compound  space group  theory  result
monoclinic OsBi₃O₇  P2₁, monoclinic  r2SCAN shifted to the HSE06 gap  index of refraction at 589 nm approximately perpendicular to the bc-plane 3.34; n at 589 nm along the indicatrix axis 5° from the crystallographic c axis 3.92; index of refraction along b at a wavelength of 589 nm 4.88
tetragonal CuCaSeF  P4/nmm, tetragonal  r2SCAN shifted to the HSE06 gap  real part of the refractive index at 589 nm with the electric field perpendicular to c 2.57; index of refraction for c-polarized light (589 nm) 2.41